First-principles data

| Crystal | Symmetry | Method | Result |
|---|---|---|---|
| orthorhombic Fe2MgO3 | Immm | LDA | D(E) averaged from about 0.4 eV below to about 0.4 eV above E_F 0.417 states/eV per atom; spin polarisation of the electronic states near the Fermi level -95.14 %; maximum local spin moment 3.667 μB |
| tetragonal AgCuNb4 | P4mm | r2SCAN | D(E) averaged from about 0.4 eV below to about 0.4 eV above E_F 0.762 states/eV per atom; highest Γ-point phonon frequency of the simulation cell 242.9 cm^-1; energy of mixing ΔE_mix (reference states: Nb2Cu and Nb2Ag, both in space group P4/nmm) 9.590 meV/atom |